{"compound": "hexagonal rhodium monoboride", "space_group": "P63/mmc", "method": "RPBE", "remark": "not checked against measurements", "ballistic conductance per area (across the (0001) plane) [×10¹⁵ S/m²]": 0.479, "ballistic conductance per area (across the (10-10) plane) [×10¹⁵ S/m²]": 0.347, "ballistic conductance per area (across the (11-20) plane) [×10¹⁵ S/m²]": 0.354, "ballistic conductance per area (across the (10-11) plane) [×10¹⁵ S/m²]": 0.413, "ballistic conductance per area (mean over all planes) [×10¹⁵ S/m²]": 0.406}
{"compound": "gas-phase reaction Li(acac) → Li + acac", "system": "acac: acetylacetonato", "method": "a collision-limit estimate on r2SCAN-D4//PBE0-D3(BJ)", "remark": "not checked against measurements", "log10 of an upper bound on the high-pressure rate constant in s⁻¹ (200 °C)": -34.3, "log10 of an upper bound on the high-pressure rate constant in s⁻¹ (300 °C)": -25.3, "log10 of an upper bound on the high-pressure rate constant in s⁻¹ (400 °C)": -18.9}
{"compound": "monoclinic hafnium dioxide", "space_group": "P21/c", "system": "beryllium on the hafnium site (Be_{Hf}), charge -2, C1 symmetry, local vibrational mode: the highest of 2", "method": "r2SCAN", "remark": "its lab check passed, but had no case like this", "isotope shift of the harmonic wavenumber (¹⁸O in place of ¹⁶O at an O 1.53 Å from the defect's Be) [cm-1]": -9.3}
{"compound": "Ga-substituted rutile TiO2 (8-f.u. supercell, 2 Ga_Ti, 1 oxygen vacancy)", "system": "coherent (110) epitaxy on IrO2, most stable of the configurations tested, P1, ideal rutile setting with a ≤ b", "method": "PBEsol on r2SCAN+rVV10 geometries", "remark": "this method missed its lab check; for one orientation of the dopants", "optical permittivity along a": 6.08, "optical permittivity along b": 6.31, "optical permittivity along c": 6.98}
{"compound": "a 4-atom Fe cluster on monolayer WSe2", "system": "unreacted with the surface", "method": "PBEsol", "remark": "the same calculation in r2SCAN+rVV10 missed its lab check; the flat form isn't level", "energy of the heaped or upright form less the flat-lying form [eV]": -0.72}
{"compound": "Ni in place of one Cu atom 1.2 Å below the Cu(110) surface", "method": "rev-vdW-DF2", "remark": "this method missed its lab check on pure metals", "substitution energy (Ni taken from ferromagnetic solid Ni, Cu returned to solid Cu) [eV]": 0.04, "segregation energy (from the like site 3.7 Å deep, negative if this site is favored) [eV]": 0.09}
{"compound": "ZrH2 + F channel of gas-phase ZrH2F dissociation", "method": "B2GP-PLYP-D3(BJ)//ωB97X-D3(BJ)", "remark": "not checked against measurements", "bond dissociation energy at 0 K [eV]": 6.94}
{"compound": "gaseous [ZnCl2]2", "system": "name: zinc dichloride dimer", "method": "binary-encounter-Bethe (BEB) theory on Hartree-Fock orbitals with an ωB97M-V threshold", "remark": "not checked against measurements", "peak total electron-impact ionization cross section [Å²]": 16.4, "electron energy at the peak of the ionization cross section [eV]": 78}
{"compound": "dissociation of Mo(N(CH3)2)4* into Mo(CH3NCH2)(N(CH3)2)3* and H* on Mo(110) with 9.1 preadsorbed C atoms per nm²", "system": "1.75 nm² of surface per periodic cell", "method": "harmonic transition-state theory on r2SCAN+rVV10//rev-vdW-DF2", "remark": "the same calculation in rev-vdW-DF2 missed its lab check on clean surfaces' barriers; the surface itself rearranges; the layer rearranges into a lower form than its reference; it may split as it lands; the layer has a lower arrangement that the search missed; counts from the reactant's rearranged layer; may include a further rebuilding of the surface", "log10 of the forward rate constant in s⁻¹ (200 °C)": 4.7, "log10 of the forward rate constant in s⁻¹ (300 °C)": 6.1, "log10 of the forward rate constant in s⁻¹ (400 °C)": 7.1}
{"compound": "reconstructed fluorinated monoclinic ZrO2(-111) surface bearing F, after adsorption of 1.5 HF/nm²", "system": "simulation cell with a 1.33 nm² cross-section parallel to the surface", "method": "r2SCAN+rVV10", "remark": "from a provisional projection", "mean ICOHP of the intact back bonds to F, O before the modification (surface Zr bonded to 1 F of the added atoms) [eV]": -3.83, "mean ICOHP of the intact back bonds to F, O after the modification (surface Zr bonded to 1 F of the added atoms) [eV]": -3.56}
{"compound": "gas-phase ion-pair formation e⁻ + c-C4H7F → C4H6F⁺ (SMILES F[C]1CCC1) + H⁻ + e⁻", "system": "parent molecule: fluorocyclobutane", "method": "B2GP-PLYP-D3(BJ)//ωB97X-D3(BJ)", "remark": "not checked against measurements", "thermochemical threshold energy at 0 K [eV]": 10.68}
{"compound": "Si3N4 (amorphous, 4.3 F and 4.3 NH per nm² of surface)", "system": "reaction Mo(CO)6 → Mo(CO)5* + CO, in-plane cell area 1.16 nm², pressure of the gas 10 Pa", "method": "transition-state theory on HSE06-D3(BJ)//r2SCAN+rVV10", "remark": "not checked against measurements; its edge-sharing tetrahedra may be unusually reactive; one patch of a glass that a learned potential made; the slab has a lower form", "Arrhenius activation energy of desorption of the gaseous product (250 °C) [eV]": 0.18, "log10 of the rate constant of desorption of the gaseous product in s⁻¹ (250 °C)": 12.7}